DFT results

We ran r2SCAN+D3(BJ) on TaRbSI₄ (C2, no. 5) and found that its density is 5.118 g/cm3, its mean NN distance is 2.743 angstrom, its unit cell dimension a is 13.95 angstrom, its b lattice parameter is 4.875 angstrom, its lattice constant c is 8.071 angstrom and its angle between the a and c axes of the conventional cell is 107.5 °.